With HSE06, we obtain for Mg2Hg4SeS5 (P1) an electron effective mass m* of 0.13 m0.